Within r²SCAN, Ag₆SeSF₂ (space group P1) is found to have an Ag 4d orbital occupancy per atom of 9.8, an occupied Ag 4d band centre relative to the VBM of -3.36 eV, a Se 4p orbital occupancy per atom of 4.7, an occupied Se 4p band centre relative to the VBM of -2.88 eV, a S 3p orbital occupancy per atom of 4.9 and an occupied S 3p band centre relative to the VBM of -3.22 eV. Within r2SCAN+U, MnIn(BF4)2 (space group P-3m1) is found to have a Mn 3d orbital occupancy per atom of 5.2, an occupied Mn 3d band centre relative to the VBM of -5.16 eV, an In 5s orbital occupancy per atom of 1.9, an occupied In 5s band centre relative to the VBM of -4.99 eV, an In 5p orbital occupancy per atom of 0.8 and an occupied In 5p band centre relative to the VBM of -2.27 eV. Within r²SCAN, Ca2Cu4AsP3 (space group P-4m2) is found to have a P 3p orbital occupancy per atom of 4.3 and an EF-referenced center of mass of the occupied P 3p partial DOS of -3.76 eV. Within r2SCAN+rVV10, Sr₂MgBiSb (space group Cmc2₁) is found to have a Sb 5p orbital occupancy per atom of 4.9 and an occupied Sb 5p band centre relative to the VBM of -1.62 eV. Mg2Rh (space group I4/mmm) was studied in r²SCAN, where its Rh 4d orbital occupancy per atom equals 9.0 and its EF-referenced center of mass of the occupied Rh 4d partial DOS equals -2.05 eV. SrIn2Ga2 (space group I4/mmm) was studied in r²SCAN, where its Ga 4p orbital occupancy per atom equals 2.1 and its EF-referenced center of mass of the occupied Ga 4p partial DOS equals -3.16 eV. Within r²SCAN, Pd₅PtGa₂ (space group Pbam) is found to have a Ga 4p orbital occupancy per atom of 2.0 and an EF-referenced center of mass of the occupied Ga 4p partial DOS of -4.02 eV. YAu₂Ge₂ (space group I4/mmm) was studied in r²SCAN, where its Y 4d orbital occupancy per atom equals 2.1, its EF-referenced center of mass of the occupied Y 4d partial DOS equals -2.81 eV, its Au 5d orbital occupancy per atom equals 9.6, its EF-referenced center of mass of the occupied Au 5d partial DOS equals -5.51 eV, its Ge 4s orbital occupancy per atom equals 1.4 and its EF-referenced center of mass of the occupied Ge 4s partial DOS equals -9.62 eV.